DFT results

According to r²SCAN+rVV10, Fr2MnTe2 (Ibam) has an electron effective mass of 0.31 m_e.
At the r²SCAN+rVV10 level, RbCeAuSe3 (Cmcm) shows an electron effective mass of 43.00 m_e.
At the r²SCAN+rVV10 level, Er(NO3)3 (P21/c) shows an electron effective mass of 4.10 m_e.
According to r²SCAN+rVV10, IrH2Br6 (C2/c) has an electron effective mass of 13.00 m_e.
At the r²SCAN+rVV10 level, Na4SrAs2 (R-3m) shows an electron effective mass of 0.13 m_e.
According to r²SCAN+rVV10, Ca6PN2I3 (C2/m) has an electron effective mass of 0.61 m_e.
According to r²SCAN+rVV10, CuScSb2S5 (Cmc21) has an electron effective mass of 0.40 m_e.
According to r²SCAN+U, Ba3NiSb2O9 (P-3m1) has an electron effective mass of 0.25 m_e.
At the r²SCAN+rVV10 level, Rb2TmInI6 (R-3) shows an electron effective mass of 0.76 m_e.
At the r2SCAN meta-GGA level, Ba3Rh(CN)3 (P63/m) shows an electron effective mass of 0.75 m_e.
According to r2SCAN meta-GGA, Ta4Rh5Sb5 (I-4) has an electron effective mass of 0.73 m_e.
According to r²SCAN+rVV10, C2H10MgN8O4 (P21/c) has an electron effective mass of 6.70 m_e.
According to r²SCAN+rVV10, frolovite (Ca[B(OH)4]2) has an electron effective mass of 0.54 m_e.
At the r²SCAN+rVV10 level, Sr4OCl6 (P63mc) shows an electron effective mass of 0.41 m_e.
At the r2SCAN meta-GGA level, Na3US4 (Cmmm) shows an electron effective mass of 19.00 m_e.
According to r²SCAN+rVV10, K4Tb3ErSe8 (R-3m) has an electron effective mass of 0.56 m_e.
At the r2SCAN meta-GGA level, MgTi4(PO4)6 (R-3) shows an electron effective mass of 28.00 m_e.
According to r2SCAN meta-GGA, NaPb2GaO6 (R3) has an electron effective mass of 0.26 m_e.
At the r²SCAN+rVV10 level, C11H17NO3 (P1) shows an electron effective mass of 7.40 m_e.
At the r2SCAN meta-GGA level, TmSc3(BO3)4 (P-1) shows an electron effective mass of 1.90 m_e.
At the r²SCAN+rVV10 level, LiAg2PdBr6 (P1) shows an electron effective mass of 1.90 m_e.
At the r2SCAN meta-GGA level, LiBaBO3 (P21/c) shows an electron effective mass of 0.91 m_e.
According to r2SCAN meta-GGA, LiBiZnF6 (P-31c) has an electron effective mass of 0.76 m_e.
According to r2SCAN meta-GGA, Cs2RbVO4 (P21/m) has an electron effective mass of 2.20 m_e.